* cobalt niobium oxide CoNbO₄ [Cmmm]: PBEsol E_form -1.99 eV per atom
* WMo3Se4Te4 [Pm]: rev-vdW-DF2 hole effective mass (harmonic mean over directions) 1.579 m_0